First-principles data

triclinic C4H7ON (P-1, no. 2) by HSE06 → calculated band gap 6.4 eV
monoclinic Na2LiAg3Cl6 (C2/m, no. 12) by HSE06 → calculated band gap 4.1 eV